Q: What does r2SCAN meta-GGA give for CuBeP in P4/nmm?
A: The net magnetization is 0.0 μB per atom.

Q: What does DFT (PBE) give for trirutile-type nickel tantalate?
A: The net magnetization is 0.0 μB per atom.

Q: What does r2SCAN meta-GGA give for CaHgSn in P63/mmc?
A: The net magnetization is 0.0 μB per atom.

Q: What does r²SCAN+rVV10 give for NaTlBaO3 in C2/c?
A: The net magnetization is 0.0 μB per atom.

Task: estimate the r2SCAN meta-GGA result for Ti4NH3 in Cmmm.
Answer: net magnetization 0.0 μB per atom

Task: estimate the r2SCAN meta-GGA result for Sc3PtN in P4/mmm.
Answer: net magnetization 0.0 μB per atom

Task: estimate the r²SCAN+rVV10 result for strontium bromide iodide in P3m1.
Answer: net magnetization 0.0 μB per atom

Task: estimate the DFT (PBE) result for TbOs2Si2 in I4/mmm (remark: 4f moments left out).
Answer: net magnetization 0.0 μB per atom

Q: What does r²SCANh give for LuCd2TaO6 in R3?
A: The net magnetization is 0.0 μB per atom.

Task: estimate the r2SCAN meta-GGA result for RuMo2Se4 in P1.
Answer: net magnetization 0.0 μB per atom

Q: What does r²SCANh give for BC2N in R3m?
A: The net magnetization is 0.0 μB per atom.

Task: estimate the HSEsol result for ZnAl2Sb2Te in Imm2.
Answer: net magnetization 0.0 μB per atom

Task: estimate the r²SCAN+rVV10 result for NiTeS in P21.
Answer: net magnetization 0.0 μB per atom

Task: estimate the DFT (PBE) result for ZnTe in P-43m.
Answer: net magnetization 0.0 μB per atom

Task: estimate the r2SCAN meta-GGA result for rock-salt indium nitride.
Answer: net magnetization 0.0 μB per atom

Task: estimate the r2SCAN meta-GGA result for RuRh4Ga2As in Pbam.
Answer: net magnetization 0.0 μB per atom